Computed values

Sn6Ge3Si5 (P1), neutral Sn vacancy (site 6 of 6), 28-atom cell | r²SCAN | density of electronic states g(E) within roughly 0.4 eV on either side of the Fermi level 0.233 states/eV per atom
cobalt distannide (CoSn₂) (I4/mcm), neutral Snᵢ, supercell size: 24 atoms | r²SCAN | density of electronic states g(E) within roughly 0.4 eV on either side of the Fermi level 0.457 states/eV per atom